Computed values

* low-density a-InGaZnO4 (ρ = 4.75 g/cm³), O atom (of those within 4 Å) whose 1s level changes most at an O vacancy (charge +2): r²SCAN with a full core hole (remark: such values missed their lab check; a learned potential made the glass; some sites include a lasting rearrangement of the glass) O K-edge XAS onset energy averaged over 15 sites (at a cross section of 0.25 Mb, broadened by 1 eV, aligned to the experimental ZnO peak) 531.62 eV, O K-edge onset (σ = 0.25 Mb, 1 eV broadening, calibrated to expt. ZnO peak, min. of 15 sites) 529.89 eV, O K-edge onset (σ = 0.25 Mb, 1 eV broadening, calibrated to expt. ZnO peak, max. of 15 sites) 532.42 eV, spread (1 s.d.) of the X-ray absorption onset at the oxygen K edge among 15 sites 0.72 eV, E_centroid (O K-edge XAS, 528–548 eV, 1 eV broadening, calibrated to expt. ZnO peak, avg. of 15 sites) 538.48 eV, minimum over 15 sites of the intensity-weighted mean energy of the O K-edge absorption in the 528–548 eV range, with 1 eV broadening and calibration to the measured ZnO peak 538.09 eV
* sulfur-substituted Zn0.67Mg0.33O in the wurtzite structure at an anion-site concentration of 4.17%, stress-free, Zn32Mg16O46S2 SQS supercell, one configuration, monodomain: DFT-PBEsol (remark: not checked against measurements) elastic constant C11 191 GPa, elastic constant C12 111 GPa, elastic constant C13 98 GPa, elastic constant C33 184 GPa, elastic constant C44 40 GPa
* H-terminated Si(100)-(2×1), one H per dimer atom, after substituting Cl for 3.4 H per nm², periodic surface cell, 1.18 nm² in area: HSE06//r²SCAN+rVV10 (remark: r2SCAN+rVV10 missed its lab check on level shifts) vacuum-level shift ΔE_vac from the unmodified surface, with the slab-interior potential as reference 0.74 eV
* O vacancy decorated with 2 F atoms close to the a-Al2O3/bixbyite-In2O3(001) interface, 0.0 Å away from interface 1, within the bixbyite In2O3: DFT-r2SCAN (remark: one site in one model; not checked against measurements) energy required to remove 2 F as free atoms, with the charge staying at 0 10.75 eV, binding energy (positive if bound) relative to 2 free F atoms (Fermi level at the VBM of bixbyite In2O3) 7.79 eV, binding energy (positive if bound) relative to 2 free F atoms (Fermi level at mid-gap of bixbyite In2O3) 9.45 eV, binding energy (positive if bound) relative to 2 free F atoms (Fermi level at the CBM of bixbyite In2O3) 10.75 eV
* HfSi [Pnma], jump of one host Hf atom into a neighboring Hf vacancy, 3.38 Å jump with fractional vector 0.15, 0.5, 0.5: PBEsol + a wind-force scattering model (remark: the same calculation in r2SCAN missed its lab check; its sign is often wrong in transition metals) electron-wind coefficient K = Z*_wind ρ for current along the jump (negative for a push along the electron flow) -101 μΩ·cm
* dissociation of RuOCl4 into RuCl4 and O in the gas phase: ωB97M-V//ωB97X-D3(BJ) (remark: not checked against measurements; unsure, as CCSD(T) disagrees; a ground state's spin is unsure) bond dissociation energy (BDE) at 0 K 2.89 eV
* H at the (11-22)[1-100] symmetric tilt grain boundary of hcp Ru, X_Ru substitutional at the GB, distance to GB plane 0.5 Å, one X atom per 0.95 nm²: DFT-r2SCAN (remark: this method missed its lab check; the solute relaxes over 1 Å off that site) ΔE_seg from a bulk Ru interstitial site (negative = attractive) 1.86 eV
* rearranged form of amorphous Al2O3 with F, after replacing 5.4 O per nm² by 2 F each, removal of one surface atom as AlF3(g), 1.11 nm² cell: HSE06//r²SCAN+rVV10 (remark: not checked against measurements; a rebuilt layer, which a real surface needn't reach; an upper bound; one patch of a glass that a learned potential made) energy of removal at the most favourable site found, using surface ligands where any are needed 2.88 eV
* amorphous indium gallium zinc oxide with an atomic ratio of In:Ga:Zn = 1:1:2, Zn atom (neighbours O at 1.94, 1.95 and 1.99 Å; nearest metal Ga at 2.94 Å; 1.75 Å from the defect) with the most spin in its sphere at an O vacancy (charge +1; the missing O was bonded to 1 In and 2 Zn; nearest metals Zn at 1.7 Å, Zn at 2.2 Å, In at 2.2 Å, Zn at 2.8 Å and In at 3.2 Å): DFT-r2SCAN (remark: not checked against measurements; a learned potential made the glass; it may ionize in a larger cell; the isotropic part lacks core polarization; this form is never the stable one in HSE06) contact hyperfine coupling to the Zn-67 nucleus 286 MHz, ⁶⁷Zn hyperfine coupling Axx (smallest-magnitude principal value) 277 MHz, zinc-67 principal hyperfine parameter A of intermediate magnitude 279 MHz, ⁶⁷Zn hyperfine principal value (largest in magnitude) 301 MHz
* HfO2, tetragonal, S.G. P42/nmc, 25% of cation sites occupied by Sn, zero external stress, random alloy modelled by one Hf24Sn8O64 SQS: DFT-r2SCAN (remark: not checked against measurements; the tetragonal cell is distorted, and is tetragonal only on average) calculated VBM–CBM gap (counting any defect levels) 4.18 eV
* amorphous HfO2 with 6.7 OH per nm², tetrakis(dimethylamido)hafnium adsorbed on a full inhibitor layer of 3-hexyne (bound by hexyne + H* → C6H11*; 2.5 per nm²), less one molecule per cell,, 1.19 nm² cell: HSE06-D3(BJ)//r²SCAN+rVV10 (remark: not checked against measurements; one patch of a glass that a learned potential made) adsorption energy for molecular (undissociated) adsorption, negative if favorable -1.16 eV
* 3-atom Mo cluster on α-cristobalite SiO2(101) at 4.9 F nm⁻², most stable configuration found, no reaction with the surface: r²SCAN+rVV10 (remark: this method missed its lab check; rests on an intact structure that is metastable against reacting with the surface; the flat form isn't level) Eb/n relative to isolated adatoms (positive = attractive) 1.66 eV, ΔE for detaching one adatom to infinite separation on the surface 2.44 eV, per-atom energy with the bulk metal as zero 4.11 eV, Eb/n relative to isolated gas-phase atoms (positive = bound) 1.87 eV